Formula & Case & Method & Remark & Result \\
\hline
methyl-functionalized amorphous SiO$_2$ (model of SiOCH) with 2.8 Si-CH$_3$/nm² and 1.4 OH/nm² & reaction O-H* + IMe → O* and (IMe·H)* (IMe = 1,3-dimethylimidazol-2-ylidene), surface cell area 1.45 nm² & ωB97M-V//r2SCAN+rVV10 & not checked against measurements; one patch of a glass that a learned potential made; the slab may have a lower form & ΔE$_r$ for forming the adsorbed products from the non-interacting reactants -1.32 eV \\
CHNH$_2$* → CHNH* + H* on Hf/N-terminated HfN(100) & - & r2SCAN+rVV10//rev-vdW-DF2 & not checked against measurements; the program warned about an electronic state & reaction energy at infinite separation of the adsorbed species -1.10 eV \\
β-Si3N4(0001) with 6.0 OH and 6.0 NH per nm² & reaction O-[C3H9Si]* + MoCl5 → O-MoCl4* + [C3H9Si]Cl at a full inhibitor layer of (dimethylamino)trimethylsilane (bound by SiMe3(NMe2) + H* → SiC3H9* + C2H7N; 2.0 per nm²), 1.50 nm² cell & rev-vdW-DF2//r2SCAN+rVV10 & not checked against measurements; the separated products may be too high; the slab has a lower form & energy of the separated products relative to the separated reactants 0.32 eV \\
reaction N2H4* → 2 NH2* on Ru(0001) precovered with 1.9 (EtCp) per nm² & supercell area of 1.59 nm² & rev-vdW-DF2 & not checked against measurements & reaction energy at infinite separation of the adsorbed species -1.83 eV \\
Zn$_2$SiO$_4$ glass & reaction Zn-O + H2O → Zn-OH + H-O of one molecule with one Zn-O bond, one typical site: 1.96 Å bond, attacked Zn with 4 O neighbors, leaving O with 1 Si and 2 Zn neighbors, angles to the bond 113° and 121° & r2SCAN+rVV10 & this method missed its lab check on reaction energies; a learned potential made the glass; other bonds change too; the search is unsure in glasses with a metal & product-state energy with the free molecule plus empty glass as the zero of energy (negative = more stable) -0.04 eV \\
OSG network (SiCOH) of composition Si$_{27}$C$_{18}$O$_{45}$H$_{54}$ with 1.5 silicon atoms per CH3 group & reaction Si-O + NH3 → Si-NH2 + H-O of one molecule with one Si-O bond, one typical bond, r = 1.63 Å, θ(Si–O–Si) = 148°, nearest neighbors of attacked Si: 3 O and 1 C, of leaving O: 2 Si & r2SCAN on r2SCAN+rVV10 geometries & the same calculation in r2SCAN+rVV10 missed its lab check on reaction energies; the glass is a bond-switching model & product-state energy with the free molecule plus empty glass as the zero of energy (negative = more stable) 0.81 eV \\
fluorinated m-HfO$_2$($\bar{1}$11), F areal density 18.3 × 10¹⁴ cm⁻² & ligand transfer F* + BBr3 → Br* + BFBr2, which hands Br to a top Hf atom (originally bonded to 5 F and 3 O), 1.31 nm² supercell & rev-vdW-DF2//r2SCAN+rVV10 & not checked against measurements; a surface atom is also pulled from its site; the starting site has a lower form; the surface is metastable, as it has a lower form & E(adsorbed products) − E(separated reactants) -0.27 eV \\
elementary step SiH$_2$Br$_2$* + * → SiH$_2$Br* + Br* on TaSi$_2$(10$\bar{1}$2) with Si termination & - & optB88-vdW//rev-vdW-DF2 & not checked against measurements & reaction energy at infinite separation of the adsorbed species -0.72 eV \\
reaction Ru(cyclo[CH2CHCHCHCHCH])* → Ru* + cyclo[CH2CHCHCHCHCH]* on Ru/Si-terminated CsCl-type RuSi(110) & - & RPBE//rev-vdW-DF2 & this method puts whole depositions too far uphill & reaction energy at infinite separation of the adsorbed species 1.60 eV \\
bond scission in adsorbed SiBrCl$_3$ yielding SiCl$_3$* + Br* on the Si/Ti-terminated (131) plane of the C54 polymorph of TiSi$_2$ (Miller indices for a < b < c) & - & rev-vdW-DF2 & not checked against measurements & reaction energy at infinite separation of the adsorbed species -2.53 eV \\
NH$_3$* + Cl* → NH$_2$* + HCl* on Rh(111) & - & r2SCAN+rVV10//rev-vdW-DF2 & not checked against measurements; the slab's lower magnetic state isn't used & reaction energy at infinite separation of the adsorbed species 1.78 eV \\
elementary step SiHCl$_2$* + * → SiCl$_2$* + H* on NiSi$_2$(111) with Si termination & - & rev-vdW-DF2 & not checked against measurements & reaction energy at infinite separation of the adsorbed species 0.19 eV \\
CH$_3$CH(CH$_2$)OH(ads) → CH$_3$C(CH$_2$)OH(ads) + H(ads) on the Mo(110) surface & - & RPBE//rev-vdW-DF2 & not checked against measurements & reaction energy at infinite separation of the adsorbed species -0.43 eV \\
clean Cu(111) & reaction [C4H4N]* + Hf(NMe2)4 → NMe2* + [C4H4N]Hf(NMe2)3* (Hf(NMe2)4 = tetrakis(dimethylamido)hafnium) at a full inhibitor layer of pyrrole (bound by pyrrole → C4H4N* + ½ H2; 4.0 per nm²), surface cell area 1.48 nm² & optB88-vdW//r2SCAN+rVV10 & not checked against measurements; a product has no bond to the surface, and might desorb & ΔE$_r$ for forming the adsorbed products from the non-interacting reactants -0.48 eV \\
cleavage of one H atom from adsorbed CH$_3$CHCH to form CH$_3$CCH* and H* on the Sc/Si termination of ScSi(010) (axes chosen so that c < a < b) & - & rev-vdW-DF2 & not checked against measurements; the program warned about an electronic state & reaction energy at infinite separation of the adsorbed species 0.23 eV \\
amorphous Al$_2$O$_3$ with 7.2 OH/nm² & reaction Ru(tmm)(CO)3 → Ru(tmm)(CO)2* + CO (Ru(tmm)(CO)3 = tricarbonyl(trimethylenemethane)ruthenium) at a full inhibitor layer of acetic acid (bound by AcOH + OH* → C2H3O2* + H2O; 5.4 per nm²), surface cell area 1.11 nm² & r2SCAN+rVV10 & not checked against measurements; a surface atom is drawn up, over an unknown barrier; one patch of a glass that a learned potential made; the reference layer relaxed to a lower form; the slab has a lower form & ΔE$_r$ for forming the adsorbed products from the non-interacting reactants 1.79 eV; energy of the separated products relative to the separated reactants 1.96 eV \\
clean Si(001)-2×1, with its top layer of Bi & reaction 2 Bi (top layer) → Bi2(g) + a dimer vacancy (desorption of a group V dimer) at the two atoms of one dimer (bare Bi and bare Bi), 2.36 nm² cell & HSE06-D3(BJ)//r2SCAN+rVV10 & not checked against measurements; for the first to leave a perfect terrace & net reaction energy to the desorbed, separated products 4.79 eV \\
pristine (100) surface of TiN & reaction RuO4 → RuO2* + O* + O* (in which further bonds part too), surface cell area 1.16 nm² & RPBE//r2SCAN+rVV10 & not checked against measurements; a structure isn't fully relaxed; other bonds change too & ΔE$_r$ for forming the adsorbed products from the non-interacting reactants -5.39 eV \\
(2×1)-reconstructed Si(100) carrying one Br on every dimer atom & etch step (*Si)SiBr3 + *Si-Br → *Si-*Si + SiBr4(g), where the two that stay were already bonded before the step (SiBr4 leaving, with a neighbour's Br; once the site has reacted with 2 HBr), 1.18 nm² supercell & HSE06-D3(BJ)//r2SCAN+rVV10 & r2SCAN+rVV10 missed its lab check on desorption; includes the strain of a crowded layer & energy change of reaction through to fully separated products 1.07 eV; energy change on desorption of the gaseous product 0.83 eV \\
reaction SiCH3* → CH3* + Si* on Si-terminated tetragonal WSi2(112) & - & rev-vdW-DF2 & not checked against measurements & reaction energy at infinite separation of the adsorbed species -0.43 eV \\
CH$_3$CC* → CH$_2$CC* + H* on Al/Ir-terminated IrAl(110) & - & optB88-vdW//rev-vdW-DF2 & not checked against measurements & reaction energy at infinite separation of the adsorbed species 0.19 eV \\
a-SiCN:H with 39 at.% H (modeled as Si$_{36}$N$_{22}$C$_{28}$H$_{54}$) & reaction Si-H + NH3 → Si-NH2 + H2 of one molecule with one Si-H bond, one site selected as typical, initial bond length 1.49 Å, attacked Si linked to 1 H and 3 C, leaving-group H to 1 Si & rev-vdW-DF2 on r2SCAN+rVV10 geometries & the same calculation in r2SCAN+rVV10 missed its lab check on reaction energies; the glass is a bond-switching model & ΔE$_{rxn}$ (vs. free molecule + empty glass, by-product removed to the gas phase, negative = favourable) -0.43 eV \\
surface reaction SiClI* → SiCl* + I* on the Si-terminated PtSi(011) surface (axes b < a < c) & - & rev-vdW-DF2 & not checked against measurements & reaction energy at infinite separation of the adsorbed species -0.49 eV \\
the reaction CH2C(CH2)NCCHN* → CH2C(CH2)NC* + HCN* on Ni-terminated δ-Ni2Si(100) (axes b < a < c) & - & rev-vdW-DF2 & not checked against measurements & reaction energy at infinite separation of the adsorbed species 0.23 eV \\
reaction Ni(CH3CH(CH2)CH3)(tmeda)Cl* → Ni(CH3C(CH2)CH3)(tmeda)Cl* + H* on Al/Ni-terminated NiAl(110) & tmeda: tetramethylethylenediamine & rev-vdW-DF2 & this method puts whole depositions too far uphill & reaction energy at infinite separation of the adsorbed species 0.20 eV \\
the reaction Al(N(CH3)2)2* + CuCl* → Al(N(CH3)2)2Cl* + Cu* on Al-terminated θ-CuAl2(001) & - & rev-vdW-DF2 & this method puts whole depositions too far uphill; the surface itself rearranges & reaction energy at infinite separation of the adsorbed species -0.47 eV \\
CCHCCHC* → CCHC* + CHC* on the Si-terminated TiSi(210) surface (b < c < a) & - & optB88-vdW//rev-vdW-DF2 & not checked against measurements & reaction energy at infinite separation of the adsorbed species 0.41 eV \\
the reaction CH2OH* → CHOH* + H* on Si/Ti-terminated Ti5Si3(0001) & - & RPBE//rev-vdW-DF2 & not checked against measurements; its magnetic state may differ from rev-vdW-DF2's; the program warned about an electronic state & reaction energy at infinite separation of the adsorbed species -0.61 eV \\
clean W(110) & reaction [I]* + Hf(NMe2)4 → NMe2* + [I]Hf(NMe2)3 (Hf(NMe2)4 = tetrakis(dimethylamido)hafnium) at a full inhibitor layer of iodoethane (bound by EtI → C2H4* + I* + ½ H2; 2.7 per nm²), less one molecule per cell,, surface cell area 1.48 nm² & rev-vdW-DF2//r2SCAN+rVV10 & not checked against measurements; the reference layer relaxed to a lower form & ΔE$_r$ for forming the adsorbed products from the non-interacting reactants -0.85 eV; energy of the separated products relative to the separated reactants -0.14 eV \\
reaction Rh(Me-amd)(CO)2* → Rh(Me-amd)(CO)* + CO* on Al/Rh-terminated RhAl(110) & Me-amd: N,N'-dimethylacetamidinate & RPBE//rev-vdW-DF2 & this method puts whole depositions too far uphill & reaction energy at infinite separation of the adsorbed species -0.70 eV \\
scission of surface-bound HF into adsorbed F and H on the Si-terminated (011) plane of IrSi (Miller indices referred to axes with b < a < c) & - & optB88-vdW//rev-vdW-DF2 & not checked against measurements & reaction energy at infinite separation of the adsorbed species -1.64 eV \\
CH$_2$CHCC* → CHCHCC* + H* on Al/Co-terminated CoAl(110) & - & rev-vdW-DF2 & not checked against measurements & reaction energy at infinite separation of the adsorbed species -0.42 eV \\